Be4MgS5 (I-4, no. 82), temperature: 300 / r²SCAN+rVV10 / lattice thermal conductivity along the most conductive direction at 300 K (BTE, r2SCAN): 34.88 W/mK / κ_L (avg., isotopically pure, 300 K, r2SCAN-BTE): 35.69 W/mK / relative weight of four-phonon processes in the scattering of heat-conducting phonons at 300 K (r2SCAN Boltzmann transport): 4.2 % / phonon MFP at 50% of cumulative κ_L at 300 K from the Boltzmann transport equation with r2SCAN: 170.9 nm / aa component of the lattice thermal conductivity tensor at 300 K (BTE with r2SCAN force constants): 34.88 W/mK / r2SCAN lattice thermal conductivity κ_L in the b direction at 300 K from the phonon Boltzmann equation: 34.88 W/mK
N2ScZr (P63/mmc, no. 194) / DFT (PBEsol) / compression modulus: 237 GPa
Mg3HgTe4 (I-42m) / hybrid DFT (HSE06) / calculated smallest direct band-gap energy E_g,dir: 2.28 eV / calculated band gap with SOC: 2.00 eV
TaV2P6 (C2/m) / Meep, on r²SCAN / extinction ratio of the wire grid at 365 nm: 56.6 dB / wire-grid transmittance T at λ = 365 nm: 56 %
BeHfSi (P63/mmc, no. 194) / r²SCAN+rVV10 / plasma frequency for light polarized along a: 2.81 eV / ω_p,b: 2.81 eV / unscreened plasma frequency along c: 2.84 eV / plasma frequency maximized over polarization directions: 2.84 eV
Te2O5 (P21/c) / hybrid DFT (HSE06) / κ_lat (a axis, 300 K, HSE06 BTE): 6.00 W/mK / lattice thermal conductivity κ_b at 300 K from HSE06 BTE calculations: 7.77 W/mK / κ_L,c (300 K, BTE, HSE06): 1.94 W/mK / phonon mean free path at 50% cumulative lattice thermal conductivity at 300 K (BTE, HSE06): 21.0 nm / mean lattice contribution to the thermal conductivity at 300 K with all elements monoisotopic (Boltzmann equation, HSE06): 5.30 W/mK / τ_4ph⁻¹/τ_tot⁻¹ for heat-carrying phonons at T = 300 K (HSE06, Boltzmann equation): 11.1 %
Na2PPt3 (R-3m, no. 166) / r²SCAN with the coupling to phonons / electronic heat capacity coefficient γ_el (r2SCAN functional): 5.64 mJ/(mol K²)
Cu10Hf3Mg5O20Ti2 (C2/m, no. 12) / hybrid DFT (HSE06) / mean atomic volume: 12.2 A^3/atom